Calculated properties

* HfSTe [P3m1], neutral Te-on-S antisite, 27-atom cell: PBE+D3(BJ) density of states within about 0.4 eV of the Fermi level 0.222 states/eV per atom
* MnO, (110)-oriented slab, approximately 9 Å thick, with Co on the outermost Mn sites: DFT-PBEsol work function 4.10 eV